Compound, Space group, System, Method, Result
hexagonal SrZn₅, "P6/mmm, #191", -, GGA-PBEsol, out-of-plane (c-axis) ρλ product 10.97 10⁻¹⁶ Ω m²
trigonal Ti₂TaC₃, "P3̄m1, #164", -, r²SCAN, out-of-plane (c-axis) ρλ product 10.99 10⁻¹⁶ Ω m²
PtCu, P-6m2, on the lattice of AlCu, GGA-PBEsol, out-of-plane (c-axis) ρλ product 18.25 10⁻¹⁶ Ω m²
cubic Ni₃CdN, "Pm3̄m, #221", "(001) biaxial strain, ε = +3%", GGA-PBEsol, out-of-plane (c-axis) ρλ product 11.90 10⁻¹⁶ Ω m²; energy relative to the unstrained structure 19.79 meV/atom; mean in-plane stress (negative in compression) 8.972 GPa
trigonal AlCu, "P3m1, #156", -, GGA-PBEsol, out-of-plane (c-axis) ρλ product 9.621 10⁻¹⁶ Ω m²
LaPt5, P6/mmm, -, GGA-PBEsol, out-of-plane (c-axis) ρλ product 7.196 10⁻¹⁶ Ω m²
IrCuAl4, I422, -, r²SCAN, out-of-plane (c-axis) ρλ product 16.25 10⁻¹⁶ Ω m²
hexagonal Be, "P6₃/mmc, #194", "+2.4% [0001] uniaxial strain, lateral dimensions fixed", optB88-vdW, out-of-plane (c-axis) ρλ product 28.18 10⁻¹⁶ Ω m²; tension-positive uniaxial stress 8.444 GPa
trigonal NbTi₂C₃, "P3̄m1, #164", -, r²SCAN, out-of-plane (c-axis) ρλ product 11.59 10⁻¹⁶ Ω m²
TaP, P63/mmc, -, GGA-PBEsol, out-of-plane (c-axis) ρλ product 19.77 10⁻¹⁶ Ω m²
cubic ReO₃, -, "(111) biaxial strain, ε = -3%", GGA-PBEsol, out-of-plane (c-axis) ρλ product 12.20 10⁻¹⁶ Ω m²; energy relative to the unstrained structure 23.24 meV/atom; mean in-plane stress (negative in compression) -9.555 GPa
tetragonal SrGa₄, "I4/mmm, #139", -, GGA-PBEsol, out-of-plane (c-axis) ρλ product 45.32 10⁻¹⁶ Ω m²